Simulation summary

1. cobalt indium tantalum selenide (CoInTaSe3) (space group P2_1/m, No. 11): r²SCAN ρλ figure of merit along the worst transport axis 275 ×10⁻¹⁶ Ω m², current spin polarisation P 7 %
2. silver bismuth selenide (Ag5BiSe6) (space group C2/m, No. 12): r²SCAN occupied Se 4p band centre relative to E_F -2.93 eV
3. RbK(NO3)2 (space group C2/c, No. 15): r²SCAN shortest N–O distance 1.25 Å, shortest K–O distance 2.71 Å, shortest Rb–O distance 2.96 Å
4. Zr4Nb2Ga3N3 (space group C2/c): r²SCAN density of states at the Fermi level 0.44 per eV per atom
5. Mg30CoCrO32 (space group P4/mmm): r2SCAN+U energy offset ΔE to the next same-spin valence band 0.07 eV, ΔE to VB top of opposite spin 0.72 eV
6. potassium indium plutonium chloride (KInPu2Cl8) (space group P2/m, No. 10): r2SCAN+rVV10 computed E_gap 0.67 eV
7. Zr2PdCu (space group P4/mmm): r²SCAN average net Bader charge per Zr atom 1.39 e, average net Bader charge per Pd atom -1.68 e, average net Bader charge per Cu atom -1.11 e
8. monoclinic SF6: r2SCAN+rVV10 shifted to the HSE06 gap threshold energy for direct absorption of 1 per micrometer 9.71 eV, computed absorption onset relative to the band gap 0.51 eV, threshold energy for direct absorption of 10 per micrometer 10.31 eV, optical absorption coefficient for vertical transitions at a wavelength of 589 nm 0.00 per μm, ideal PCE at 0.5 μm absorber thickness (direct transitions only) 0.0 %